First-principles data

r2SCAN on HSE06 geometries gives a complex of substitutional aluminum on the germanium site and an oxygen monovacancy in α-quartz germanium dioxide (charge 0, spin 1/2, about C1 symmetry, nucleus: Ge with 3 O at 1.76 to 1.78 Å, with the most spin) a germanium-73 quadrupole coupling constant (QCC) of -9.35 MHz and a net unpaired spin inside the atomic Voronoi polyhedron of 0.601 electrons.
DD-PBE0 on HSE06 geometries gives a complex of substitutional germanium on the aluminum site and substitutional zinc on the aluminum site in wurtzite aluminum nitride (charge +1, spin 1/2, about C1 symmetry, nucleus: Ge with 4 N at 1.83 to 1.88 Å, part of the defect, 3.76 Å from the atom with the most spin) a germanium-73 quadrupole coupling constant (QCC) of 13.4 MHz and a net unpaired spin inside the atomic Voronoi polyhedron of -0.001 electrons.
HSE06 predicts that Ca on Y's site next to Ge on Y's site in cubic Y2O3 (Ia-3) (charge +1, spin 1/2, on the Y site with 6 O at a mean 2.28 Å and the Y site with 6 O at a mean 2.28 Å, about C1 symmetry, nucleus: Ge with 4 O at 1.79 to 1.82 Å, part of the defect, 2.93 Å from the atom with the most spin) has a germanium-73 quadrupole coupling constant (QCC) of 21.5 MHz, an EFG asymmetry (Vxx − Vyy)/Vzz of 0.75, a net unpaired spin inside the atomic Voronoi polyhedron of -0.004 electrons, a PAW-sphere p spin population of the atom of -0.002 electrons and a d-projected spin magnetization within the atom's PAW sphere of -0.001 electrons.